Crystal & Symmetry & Method & Calculated VBM–CBM gap [eV] \\
\hline
KGaH₂ & Cmcm & GW (G0W0 from HSE06) & 2.48 \\